Simulation summary

| compound | space group | system | theory | result |
|---|---|---|---|---|
| Ta5NbC2N4 | Cm | - | PBE | lattice constant a 10.52 Å; lattice constant b 5.867 Å; lattice constant c 5.264 Å; density 12.66 g/cm³; mean distance to the nearest neighbour 2.101 Å; β of the conventional cell 119.5 ° |
| calcium manganese fluoride (Ca2MnF6) | Cmce | - | PBE+U | lattice constant a 14.95 Å; lattice constant b 5.658 Å; lattice constant c 5.659 Å |
| GaAlN2 | P3m1 | -0.8% biaxial strain in the (0001) plane | r2SCAN | lattice constant a 3.122 Å; lattice constant c 15.33 Å; density 4.803 g/cm³; mean distance to the nearest neighbour 1.904 Å; shortest distance from Al to its first shell of neighbours 1.890 Å; longest distance from Al to its first shell of neighbours 1.898 Å |
| hafnium zirconium oxide (HfZr3O8) | P-4m2 | - | PBEsol | lattice constant a 3.580 Å; lattice constant c 10.34 Å; density 7.270 g/cm³; mean distance to the nearest neighbour 2.072 Å |